CdSnSbP in Cc, Ga on Sn's site / derived from HSE06, and from a hydrogen-like model (on r²SCAN+rVV10's band mass), and from the study of a defect (r²SCAN+rVV10, against HSE06's band edges) / formation energy of ionised Ga at the valence-band top: 0.83 eV